Ba4CoFe8O17 in C2 was studied in PBE+U, where its volume equals 13.8 Å³/atom.
Within GGA-PBE, LuPb2AsO6 in P4/mmm is found to have a volume of 14.0 Å³/atom.